crystal, space group, system, method, remark, result
Pt3Al, #221, relaxed using the r2SCAN functional, LAK + Boltzmann transport with a constant relaxation time, the same calculation in r2SCAN missed its lab check on Hall coefficients for a constant mean free path; the lattice has imaginary phonons at 295 K in one or more functionals, "ordinary RH at 295 K (low-field limit, negative if electron-like) 2.00 ×10⁻¹⁰ m³/C"
gaseous RhI3⁻, -, "quartet, anion of: rhodium triiodide", ωB97M-V//ωB97X-D3(BJ), a ground state's spin is unsure, ΔE_elec (doublet − quartet) 0.03 eV
"Mo (110), bare", -, "reaction MoCl5 → MoCl4* + Cl* at a full inhibitor layer of 2,2,6,6-tetramethyl-3,5-heptanedione (enol) (bound by Hthd → C11H19O2* + ½ H2; 1.3 per nm²), surface cell area 1.54 nm², p = 10 Pa", transition-state theory on rev-vdW-DF2//r2SCAN+rVV10, not checked against measurements; an upper limit; its electronic state is in doubt; other bonds change too; with estimated vibrations, "log10 of the net rate per site in s⁻¹ at 250 °C, for this reaction in the absence of competing ones 4.1; log10 of the net rate per site in s⁻¹ at 400 °C, for this reaction in the absence of competing ones 4.1; log10 of the net rate per site in s⁻¹ at 550 °C, for this reaction in the absence of competing ones 4.0"
Ta(HBr)(NH2)Br adsorbate on an ε-TaN(10-11) slab with N termination, -, -, RPBE//rev-vdW-DF2, the same calculation in rev-vdW-DF2 missed its lab check, formation energy w.r.t. Ta(s) + HBr(g) + NH3(g) + H2(g) -2.42 eV
SiH3 adsorbed on bare NiAl(110), -, "coverage 1.08 per nm², intact", vdW-DF2, the same calculation in r2SCAN+rVV10 missed its lab check, adsorption energy (negative if bound) -1.69 eV
splitting of a free MoO2HCl molecule into neutral Mo(O)HCl and O fragments, -, -, CCSD(T)//ωB97X-D3(BJ), not checked against measurements; some of this molecule's thresholds have a large triples correction, bond cleavage energy at 0 K 6.40 eV
amorphous SiO2 with 4.1 OH per nm², -, "reaction O-[C6H15Si]* + Ru(EtCp)2 → O-Ru(EtCp)* + [C6H15Si]EtCp (Ru(EtCp)2 = bis(ethylcyclopentadienyl)ruthenium) at a full inhibitor layer of butyl(dimethylamino)dimethylsilane (bound by SiMe2(nBu)(NMe2) + H* → SiC6H15* + C2H7N; 2.1 per nm²), 1.45 nm² cell, gas at 10 Pa", transition-state theory on HSE06-D3(BJ)//r2SCAN+rVV10, "not checked against measurements; from a constrained structure, not a true saddle; one patch of a glass that a learned potential made; the slab has a lower form; with estimated vibrations", log10 of the rate constant from the adsorbed state in s⁻¹ at 250 °C -33.1
"indium gallium oxide (amorphous, 1 In per 5 Ga)", -, "Ga atom (neighbours O at 1.85, 1.88 and 1.91 Å; H at 1.57 Å; nearest metal In at 3.18 Å; 1.56 Å from the defect) at an O vacancy holding one H (charge 0; as H on metal; the missing O was bonded to 1 In and 2 Ga; nearest metals Ga at 1.9 Å, In at 2.1 Å, Ga at 2.1 Å, Ga at 3.1 Å and Ga at 3.6 Å)", HSE06 on r2SCAN geometries, a learned potential made the glass; this form is never the stable one in HSE06, s-projected atomic spin population (PAW sphere) 0.012 electrons; atomic p spin population (PAW sphere) 0.020 electrons; d contribution to the atomic spin moment inside the PAW sphere 0.002 electrons
pristine (100) surface of TiN, -, "reaction Hf(OiPr)4 → C12H27HfO4* + H* (by C-H scission, with the H going to the surface's N; Hf(OiPr)4 = tetraisopropoxohafnium), simulation cell cross-section 1.78 nm²", rev-vdW-DF2//r2SCAN+rVV10, r2SCAN+rVV10 missed its lab check on barriers, Ea from the adsorbed state 1.29 eV; apparent activation energy relative to the separated reactants -2.11 eV
perovskite (SrTiO3)_4 containing 1 Sr-site La and 1 Ti-site Al, -, "lowest arrangement found, (001) film clamped to the lattice of SrMoO3, space group P1, pseudocubic axes a ≤ b, single domain at 0 K and fixed strain", PBEsol, "the same calculation in r2SCAN+rVV10 missed its lab check; for one orientation of the dopants; the cell is polar, so this may be a frozen ferroelectric's response; r2SCAN+rVV10 missed a lab check of how strain shifts anatase's soft mode; omits the quantum motion that keeps real SrTiO3 non-polar", out-of-plane induced polarization at 1 MV/cm (softer sense) 4.64 μC/cm2; out-of-plane energy storage density at 1 MV/cm (softer polarity) 2.33 J/cm³
MoP, P-6m2, "free-standing 1.78 nm thick (11-20) film, 11 atomic layers", PBEsol on rescaled r2SCAN geometries, functionals differ widely on its moments, highest atom-resolved magnetic moment 0.00 μ_B
reaction Mo((CH3)3CN)(N(CH3)2)* → Mo(N(CH3)2)* + (CH3)3CN* on Si-terminated tetragonal MoSi2(112), -, -, r2SCAN+rVV10//rev-vdW-DF2, the same calculation in rev-vdW-DF2 missed its lab check; an earlier saddle may be higher; the saddle is mainly another motion than the bond's breaking, barrier height from the adsorbed reactant to the transition state 1.47 eV
an O vacancy near the interface of Si4O5N2 on Si(001), -, "0.3 Å into the amorphous Si4O5N2 from interface 1, total charge 0, reaction: Si-Si + H2O → Si-OH + H-Si", r2SCAN, "one path at one site in one model; an end point may not be fully relaxed; more than one step, with one saddle converged; the path dips below its start; not checked against measurements", forward energy barrier 0.44 eV
P-doped amorphous SiO2 (PSG) with eight Si atoms for every P atom (simulation cell Si32P4O74), -, "one HCl molecule, one amorphous cell, at its Si8P2O10 ring bottleneck, nearest atom 2.03 Å from the center in the gas-free matrix, minimum penetrant–matrix distance H–O 1.36 Å", PBE0-D3(BJ) on r2SCAN+rVV10 geometries, "not checked against measurements; the glass is a bond-switching model; for the intact gas, which may also react with the glass", "permeation activation energy EP (maximum along the most favorable pathway through the glass, measured from the free gas) 0.60 eV; diffusion activation energy ED (maximum along the most favourable pathway through the glass, measured from the most stable site) 1.07 eV"
gaseous AsCl2(OEt), -, name: dichloro(ethoxy)arsine, ωB97M-V//ωB97X-D3(BJ), -, "As 4p weight in the excess-electron MO of the relaxed anion 72 %; Cl 3p weight in the excess-electron MO of the relaxed anion 20 %; r_rms (added-electron orbital, anion at its optimized geometry) 1.9 angstrom"
HBr adsorbed on AlN(0001) with NH2 on 3/4 of the top Al atoms and NH3 on the remaining 1/4, -, "coverage 1.00 per nm², reacted: split into Br (unbound) and H (on N), 1 Br-H bond opened", r2SCAN+rVV10, not checked against measurements; the slab has an unscreened polarization field; other products may be lower, energy change on reactive adsorption of the gas-phase molecule (negative if exothermic) -1.38 eV
hexagonal gallium nitride, -, "substitutional Ge impurity at the N site, overall spin moment 2 μB when the defect charge is +1, 1 μB when it is 0", HISS, such values missed their lab check, "ΔE_rel at q = +1, initial geometry q = 0 0.58 eV; SHR in charge state +1, from the geometry of charge state 0 14; effective phonon frequency ħΩ for charge state +1 in the +1/0 configuration coordinate diagram 35 meV; ΔE_rel at q = 0, initial geometry q = +1 0.63 eV; SHR in charge state 0, from the geometry of charge state +1 14; effective phonon frequency ħΩ for charge state 0 in the +1/0 configuration coordinate diagram 39 meV"
gaseous SiMe2F⁻, -, "singlet, anion of: fluorodimethylsilicon", ωB97X-D3(BJ), -, q_Hirshfeld(Si) -0.14 e; Hirshfeld charge q(CH3) of each methyl ligand -0.28 e; q_Hirshfeld(F) -0.30 e
tetragonal (P42/nmc) ZrO2 with Si on 6.25% of the cation sites, -, "clamped to the polar phase's (111) plane at +3% biaxial strain, in its own lowest orientation, one quasi-random Zr30Si2O64 cell", r2SCAN+rVV10, "this method missed its lab check; the tetragonal cell is distorted, and is tetragonal only on average", "one third of the trace of the static dielectric tensor at fixed strain 29.1; static κ normal to the film at fixed strain, fourfold axis about 55° off the film normal 22.9; smallest principal value of εr^S (static) 20.8; intermediate principal clamped static permittivity ε^S 26.3; largest principal low-frequency dielectric constant, clamped (fixed strain) 40.1"
"SiF2* -> SiF* + F* on δ-Ni2Si(100) with Ni termination, in the b < a < c setting", -, -, optB88-vdW//rev-vdW-DF2, not checked against measurements, ΔrE for separately adsorbed species 0.54 eV
Ir(111) with a quarter monolayer of O adsorbed at fcc hollows in a (2×2) pattern, -, "O atom (bonded to H and C; donating an H bond to O) of intact adsorbed HCOOH, coverage 0.98 × 10¹⁴ cm⁻²", r2SCAN ΔSCF on r2SCAN+rVV10 geometries, not checked against measurements, "O 1s core-electron binding energy shift (ΔCEBE) from the O with bonded neighbours H and C in HCOOH vapour, once the pre-adsorption work function is added to the surface value -1.85 eV; initial-state part of the O 1s shift (relative to O bonded to H and C in gaseous HCOOH, after adding the adsorbate-free surface's work function) 1.01 eV; final-state (screening) part of the O 1s shift (relative to O bonded to H and C in gaseous HCOOH, after adding the adsorbate-free surface's work function) -2.86 eV"
"W(CO)6 on NH2/H-terminated Si(100)-(2×1), one of each per dimer, with the NH2 groups all on one side of the dimer row", -, associative (non-dissociative) adsorption at 0.85 nm⁻², RPBE-D3//r2SCAN+rVV10, not checked against measurements, adsorption energy (negative if bound) -0.41 eV
gas-phase dissociation TiCl2(NMe2) → TiCl2 + NMe2, -, -, CCSD(T)//ωB97X-D3(BJ), not checked against measurements, bond cleavage energy at 0 K 3.71 eV
gaseous Co(SiCl3)(CO)3⁺, -, cation of: tricarbonyl(trichlorosilyl)cobalt, ωB97M-V//ωB97X-D3(BJ), -, ground-state spin multiplicity (2S + 1) 2
"atomic O adsorbed on fluorinated rutile SnO2(110), with 4.7 terminal F and 4.7 bridging F per nm²", -, coverage of 0.78 × 10¹⁴ cm⁻², HSE06-D3//r2SCAN+rVV10, not checked against measurements; depends on the slab's thickness, adsorption energy (negative if bound) -0.46 eV; Ead referenced to 0.5 O2 2.25 eV
SiBr adsorbed on Si-terminated C54-TiSi2(111) precovered with 17.6 Si per nm², -, 1.36 nm² cell, rev-vdW-DF2, this method missed its lab check on clean surfaces; the surface itself rearranges; the layer rearranges into a lower form than its reference; the layer has a lower arrangement that the search missed; the search may have missed a lower arrangement of the layer, "ΔE_form with SiH4, HBr and H2 gases as the energy reference -1.87 eV; adsorption energy penalty vs. the clean surface (positive = weaker binding) -0.78 eV"
low-density a-InGaZnO4 (ρ = 5.24 g/cm³), -, "O atom (bonded to 1 Ga and 2 Zn at 1.82 to 1.99 Å), quenched structure 5, no defects", r2SCAN, such values missed their lab check; a learned potential made the glass, ¹⁷O C_Q 4.59 MHz; ηQ 0.44
neutral complex [Ge(OH)2(H2O)] in water, -, "TPY-3 geometry, singlet spin state", ωB97M-V/SMD//B3LYP-D4 with 12 explicit outer waters, -, average combined charge of the outer solvating waters in the intrinsic atomic orbital scheme 0.00 e
aqueous oxidation of the Si-Si bond of Si(SiH3)(NH2)(OH)-SiH3 (a cluster model of silicon with nitrogen) by peracetic acid, -, "with 3 extra water molecules treated explicitly, 1 mol L⁻¹ etchant, oxidation via a multistep mechanism", LC-ωPBE-D3(BJ)/SMD//B3LYP-D4, this method missed its lab check, "largest free energy barrier at 25 °C measured from the reactants or any preceding minimum 53.3 kJ mol⁻¹; log10 k (Eyring, per bond, k in s⁻¹, 25 °C, 1 M etchant) 3.5"
aqueous half-reaction [CoCl4(H2O)2]⁻ + e⁻ ⇌ [CoCl4]²⁻ + 2 H2O, -, -, ωB97M-V/SMD//B3LYP-D4 with no outer waters and a literature proton hydration energy, "this method missed its lab check; the method's mean absolute error on like measurements is 0.49 V; a closed shell was kept, though an open one is lower; a structure keeps a stray imaginary mode", E° vs SHE 2.29 V
amorphous HfO2 with 6.7 OH per nm², -, "Mo(CO)6 adsorbed, 1.19 nm² cell", transition-state theory on r2SCAN+rVV10, not checked against measurements; one patch of a glass that a learned potential made, "molecular desorption activation energy from the local Arrhenius slope at 250 °C 0.64 eV; log10 A (s⁻¹), molecular desorption, 250 °C 16.9; log10 of the rate coefficient for molecular desorption in s⁻¹ at 150 °C 9.3; log10 of the rate coefficient for molecular desorption in s⁻¹ at 250 °C 10.7; log10 of the rate coefficient for molecular desorption in s⁻¹ at 350 °C 11.7; log10 of the rate coefficient for molecular desorption in s⁻¹ at 450 °C 12.4"
LaAlSi2, #164, relaxed using the r2SCAN functional, r2SCAN, -, "a-axis ρ₀λ figure of merit in the constant-mean-free-path approximation 16.8 ×10⁻¹⁶ Ω m²; c-axis ρ₀λ figure of merit in the constant-mean-free-path approximation 135 ×10⁻¹⁶ Ω m²; ρ×λ figure of merit (constant mean free path, from the isotropic average of the conductivity tensor) 23.8 ×10⁻¹⁶ Ω m²"